Formula  Space group  System  Theory  Remark  Result
Sc4IrNiCu2  R-3m  Fe substituting for Ni, 1 in 4  DFT-PBEsol  -  density of states within about 0.4 eV of the Fermi energy 0.679 states/eV per atom
Hf₈C₄N  R3̄m  Zr_Hf center (3-fold site), 1/16 substitution  DFT-PBEsol  -  substitution energy 0.0 eV
CsAgSe₄(100) surface  P2₁2₁2₁  8.6 Å thick layer  MVS  -  ionization potential 4.6 eV
Ca₂Zn₃GaGe₄  P4̄m2  Zn_Ge× center (site 3 of 3), 30-atom supercell, elemental reference states  optPBE-vdW  doubtful: it includes the strain energy of another functional's geometry  energy of formation 0.1 eV